{"formula": "ThCu2P2", "sg": "P-3m1", "case": "T = 300 K", "xc": "DFT-r2SCAN", "percentage ratio of third-order to harmonic forces under classical thermal sampling": 19, "Γ_4ph as a percentage of Γ_total for heat-carrying phonons": 36, "percent of lattice heat conduction due to interband phonon tunneling": 1}